Calculated properties

Q: What does HSE06 hybrid DFT give for interstitial fluorine in amorphous indium gallium zinc oxide (In:Ga:Zn = 2:3:1) (mean over 3 sites with 2 In around the defect's anion) (remark: a learned potential made the glass; not checked against measurements; a lower hop is often missed; one hop doesn't show how mobile it is)?
A: The lowest single-hop barrier (charge -1, F moves to another place) is 1.23 eV.

Q: What does r2SCAN meta-GGA give for interstitial oxygen in amorphous indium gallium zinc oxide (In:Ga:Zn = 3:1:2) (site mean) (remark: a learned potential made the glass; not checked against measurements; it may sooner change its charge at some sites; a lower hop is often missed; the sites that gave a value needn't be typical)?
A: The lowest single-hop barrier (charge -2, the spare oxide ion moves on) is 0.63 eV.

Task: estimate the HSE06 hybrid DFT result for a single H trapped at an O vacancy in amorphous In–Si–O with an In:Si cation ratio of 5:1 (site mean) (remark: a learned potential made the glass; not checked against measurements; in r2SCAN it would probably ionise first at some sites).
Answer: lowest single-hop barrier (charge +1, from H on metal to a hydroxyl) 1.19 eV and lowest single-hop barrier (charge +1, H moves among the metals) 1.36 eV

Task: estimate the HSE06 hybrid DFT result for substitutional F on the O site in amorphous In-Ga-O (In:Ga = 2:1) (mean over 3 sites with 1 In + 1 Ga around the defect's anion) (remark: a learned potential made the glass; not checked against measurements; a lower hop is often missed; one hop doesn't show how mobile it is; the sites that gave a value needn't be typical).
Answer: lowest single-hop barrier (charge +1, F moves to another place) 0.94 eV

Q: What does DD-PBE0 give for interstitial chlorine in amorphous indium gallium zinc oxide (In:Ga:Zn = 5:1:3) (site mean) (remark: a learned potential made the glass; not checked against measurements; a lower hop is often missed; one hop doesn't show how mobile it is)?
A: The lowest single-hop barrier (charge -1, Cl moves to another place) is 1.63 eV.

Q: What does HSE06 (relaxed in HSE06) give for O interstitial in low-density amorphous InGaZnO4 (5.24 g/cm³) (site mean) (remark: a learned potential made the glass; not checked against measurements; it may sooner change its charge at some sites; a lower hop is often missed; the sites that gave a value needn't be typical)?
A: The lowest single-hop barrier (charge -2, the spare oxide ion moves on) is 0.90 eV.

Task: estimate the r2SCAN meta-GGA result for F_i in a-Ga-Zn-O (Ga:Zn = 2:1) (site mean) (remark: a learned potential made the glass; not checked against measurements; a lower hop is often missed; one hop doesn't show how mobile it is).
Answer: lowest single-hop barrier (charge -1, F moves to another place) 0.70 eV

Q: What does HSE06 hybrid DFT give for oxygen vacancy in amorphous indium–gallium–zinc oxide (In:Ga:Zn atomic ratio 1:1:2) (O environment 2In + 2Zn, 4-site mean) (remark: a learned potential made the glass; not checked against measurements)?
A: The lowest single-hop barrier (charge +2, the vacancy moves) is 0.55 eV.

Task: estimate the HSE06 hybrid DFT result for H_i in a-In-Y-O (In:Y = 5:1) (site mean) (remark: a learned potential made the glass; not checked against measurements; only 4 of 12 sites gave a value; a larger cell would probably lower r2SCAN's barrier at some sites).
Answer: lowest single-hop barrier (charge -1, from H on metal to a hydroxyl) 1.05 eV

Task: estimate the HSE06 hybrid DFT result for Cl_i in a-In-Ga-O (In:Ga = 1:1) (site mean) (remark: a learned potential made the glass; not checked against measurements; a lower hop is often missed; one hop doesn't show how mobile it is).
Answer: lowest single-hop barrier (charge -1, Cl moves to another place) 1.39 eV